Computed values

orthorhombic magnesium zinc silicide MgZnSi (space group No. 65), (111) surface plane by r²SCAN → surface energy 0.42 J/m2
orthorhombic yttrium indium nitride Y2InN (space group No. 63), (150) surface plane by r²SCAN → surface energy 1.04 J/m2